First-principles data

1. rhombohedral CuGaTi₂O₆ in R3, Pd replacing Cu, on 1 of 4 sublattice sites: AM05 net spin moment of the cell 1 μB, largest spin moment on one atom 0.660 μB
2. cubic Ta₃Pd in Pm3̄n, neutral Pd antisite on the Ta site, 32-atom supercell: OFR2 density of states within about 0.4 eV of the Fermi level 0.903 states/eV per atom
3. tetragonal GdPd₂O₄ in I4₁/a: HSE06 (remark: doubtful: the run may have ended in a false, metastable or unconverged electronic or spin state) density of states within about 0.4 eV of the Fermi level 0.148 states/eV per atom, spin polarisation near the Fermi level 1.57 %
4. La2Pd2Ge in P4/mbm: MACE-MPA-0 (machine-learned potential) lowest optical phonon at the zone centre (negative if imaginary) 35.60 cm⁻¹
5. hexagonal SrZn₂(101̄1) in P6/mmm, 14.2 Å thick: PBEsol work function 2.62 eV
6. V₂AlC MAX phase in P6₃/mmc, Ta replacing vanadium, on 1 of 16 sublattice sites: r²SCAN+SOC density of states within about 0.4 eV of the Fermi level 0.516 states/eV per atom
7. hexagonal Ag₃Al in P6̄m2: r2SCAN formation energy -0.04 eV/atom
8. tetragonal Mg₄Rh₃Cu(100) in I4/mmm, 4.4 Å thick: r²SCAN+rVV10 calculated band gap 0.00 eV
9. tetragonal RhIn₄(001) in P4/mmm, 12.0 Å thick: WC (remark: doubtful: it includes the strain energy of another functional's geometry) surface energy 0.64 J/m2
10. tetragonal ordered Sn₀.₀₆₂₅Si₀.₄₃₇₅Ge₀.₅ in P4̄2m, neutral Ge antisite on the Si site (site 4 of 4), 32-atom cell, chemical potentials of the pure elements: PBEsol formation energy -0.03 eV
11. triclinic La₃Pt₃Ge in P1̄, neutral La vacancy (15-fold site), 28-atom supercell: PBEsol density of states within about 0.4 eV of the Fermi level 0.746 states/eV per atom
12. WCoPt2 in I4/mmm, (100) surface, 5.7 Å film: PBEsol+DMFT largest lasting moment of a d shell in the paramagnet 1.670 μB, largest instantaneous moment of a d shell 1.900 μB